Computed values

With r2SCAN+rVV10, we obtain for BeGeF4 (space group P21) a computed difference between the minimum direct gap and the fundamental band gap of the freestanding monolayer of 0.31 eV, an IP of the freestanding monolayer of 8.14 eV, a vacuum level difference across the freestanding monolayer of 0.00 eV, a computed band gap increase from bulk to freestanding monolayer of -0.31 eV and a net magnetic moment per unit area of a freestanding monolayer of 0 μB per nm².
With PBEsol+DMFT at 600 K with a fixed double counting, paramagnetic, we obtain for intermetallic YCo3Ni2 (space group #191) (double counting: fixed, kelvin: 600) a DMFT-calculated electronic gap of the paramagnet of 0.0 eV, a mass enhancement m*/m from DFT+DMFT of 2.1, a DMFT Sommerfeld coefficient C_el/T per formula unit of 78.5 mJ/(mol K²), a largest long-lived local moment along one axis in paramagnetic DMFT of 0.7 Bohr magnetons and a maximum root-mean-square z component of the instantaneous local moment in DMFT of 1.59 Bohr magnetons.
Calculations on the barium lutetium hafnium oxide BaLu2HfO6 (space group #146) with HSE yield a magnetization M of 0.00 μ_B/atom.
Calculations on Rb3Mo7S14F3 (space group P-1) with r²SCAN yield a magnetization M of 0.00 μ_B/atom.
With r²SCAN, we obtain for YBO3 (space group Pnma) a G of 52 GPa and a Young modulus of 139 GPa.
With HSE, we obtain for the beryllium manganese iodide Be2MnI6 (space group #72) a HSE06 band gap of 4.10 eV.
With r2SCAN+rVV10, we obtain for Cl5OPS (space group #11) a magnetization M of 0.00 μ_B/atom.
With r2SCAN+U, we obtain for the calcium iron oxide CaFe2O4 (space group #148) a mean atomic volume of 14.9 A^3/atom.